First-principles data

Crystal, System, Method, Remark, Bond length Ru-H [Å], Shortest bond length Ru-Ru [Å], Longest bond length Ru-Ru [Å]
pristine ruthenium (0001) substrate, "surface Ru atom (bonded to H and 9 Ru; level with the adsorbate-free surface's top heavy atom; one of 2 alike) beside reacted HexSH (split into C6H13S (on Ru) and H (on Ru)), surface coverage 0.99 nm⁻²", r²SCAN+rVV10, other products may be lower, 1.91, 2.57, 2.74